First-principles data

ZB indium phosphide, vacancy-Be pair (V(P)–Be(In)), charge 0, Cs symmetry, local vibrational mode: the 4th highest of 9 by r²SCAN (remark: may lie within the host's longitudinal optical band) => harmonic wavenumber 346 cm^-1
amorphous phase of In-Ga-Zn-O with 3:1:1 cation stoichiometry, In atom (bonded to 6 O at 2.04 to 2.33 Å), defect-free, quenched sample 5 by r²SCAN (remark: such values missed their lab check, which had only other elements; a learned potential made the glass) => nuclear quadrupole interaction constant C_Q(¹¹⁵In) 189 MHz, quadrupolar asymmetry 0.21
SiO2(101) (α-cristobalite), 4.9 nm⁻² single silanols + 2.5 nm⁻² added HCl, one impact of a neutral 25 eV Ar atom, incident along the normal, on a line that passes 1.64 Å from O 0.3 Å below the top and 1.97 Å from H at the top, slab at 0 K, depths below the host's highest atom, negative above it by r²SCAN molecular dynamics (remark: the total energy wasn't well conserved; one trajectory, not a mean) => PE gain (t = 427.7 fs) 5.09 eV, PE gain (t = 468.2 fs) 4.69 eV, PE gain (t = 549.2 fs) 4.10 eV
PF3 on nickel-terminated δ-Ni2Si(100) (axes b < a < c) with a pre-existing SiCl coverage of 8.6 per nm², 1.05 nm² cell by r²SCAN+rVV10//rev-vdW-DF2 (remark: the same calculation in rev-vdW-DF2 missed its lab check on clean surfaces; the layer rearranges into a lower form than its reference; it binds differently on the clean surface) => adsorption energy penalty vs. the clean surface (positive = weaker binding) 1.80 eV
gas-phase ligand exchange Cu(iPr-amd) + SiH2Cl2 → CuH + SiHCl2N(C(CH3)(NCH(CH3)2))(CH(CH3)2), iPr-amd: N,N'-diisopropylacetamidinate by transition-state theory with Eckart tunneling on PBE0-D3(BJ)//ωB97X-D3(BJ) (remark: not checked against measurements; overstated, as the saddle lies below the reactants) => log₁₀[k∞(100 °C)/(cm³ molec⁻¹ s⁻¹)] -14.2, log₁₀[k∞(200 °C)/(cm³ molec⁻¹ s⁻¹)] -14.6, log₁₀[k∞(300 °C)/(cm³ molec⁻¹ s⁻¹)] -14.8, log₁₀[k∞(400 °C)/(cm³ molec⁻¹ s⁻¹)] -15.0
4H-silicon carbide, C-As pair (C(i)–As(Si)), 4H polytype, charge -1, C1 symmetry, atom: the defect's C, with 1 C, 1 As and 2 Si as neighbours by r²SCAN => Einstein frequency along the stiffest axis (all other atoms fixed) 1142 cm^-1, middle principal Einstein frequency of the atom with the rest of the lattice held fixed 828 cm^-1, Einstein wavenumber along the softest principal axis (all other atoms fixed) 343 cm^-1
gaseous BMe(PH3), name: methyl(phosphine)boron by binary-encounter-Bethe (BEB) theory on G0W0 levels//ωB97X-D3(BJ) (remark: not checked against measurements; a ground state's spin is unsure) => total ionisation cross section σ_ion for 50 eV electrons 11.1 Å², total ionisation cross section σ_ion for 70 eV electrons 11.2 Å², total ionisation cross section σ_ion for 100 eV electrons 10.5 Å², total ionisation cross section σ_ion for 200 eV electrons 7.80 Å², total ionisation cross section σ_ion for 500 eV electrons 4.37 Å², total ionisation cross section σ_ion for 1000 eV electrons 2.60 Å²
monolayer HfS2 supported by a polar CuGaP2Se6 monolayer, √3×√3 on 1×1 cells, rotated by 30°, the polar layer strained to fit, the polar layer's dipole away from HfS2, which lies on its side without the Cu by rev-vdW-DF2 (remark: not checked against measurements) => electric potential of the vacuum above relative to the vacuum below -0.418 V
gaseous BaS, name: barium monosulfide by binary-encounter-Bethe (BEB) theory on G0W0 levels//ωB97X-D3(BJ) (remark: this method missed its lab check; too low, as an outer core shell is left out) => σ_max (total electron-impact ionization) 17.4 Å²
gaseous B(SH), name: (sulfanyl)boron by binary-encounter-Bethe (BEB) theory on G0W0 levels//ωB97X-D3(BJ) (remark: not checked against measurements) => Maxwellian electron-impact ionization rate coefficient at Te = 2 eV 2.7e-16 m³/s, Maxwellian electron-impact ionization rate coefficient at Te = 3 eV 1.9e-15 m³/s, Maxwellian electron-impact ionization rate coefficient at Te = 5 eV 1.1e-14 m³/s, Maxwellian electron-impact ionization rate coefficient at Te = 10 eV 5.1e-14 m³/s
A-type lanthanum oxide, Zr-Hf pair (Zr(La)–Hf(La)), in its lowest form at each charge by r²SCAN (remark: not checked against measurements) => minimum principal component of the elastic dipole tensor for q = 0 (positive = expansive) -16.1 eV, intermediate eigenvalue of the elastic dipole tensor in charge state 0 (positive for lattice expansion) -6.1 eV, elastic dipole tensor, max. principal value (q = 0, > 0 for expansion) -1.1 eV
slab of AlN(10-10) with one NH2 adsorbed at each top-layer Al site and one H at each top-layer N site, etch step *Al + *NH2 + HI(g) → *Al-I + NH3(g) (HI turning NH2 into NH3), 0.93 nm² cell by HSE06-D3(BJ)//r²SCAN+rVV10 (remark: not checked against measurements) => E_rxn (non-interacting products minus non-interacting reactants) -0.89 eV, E(separated products) − E(separated reactants) at the best site found -0.98 eV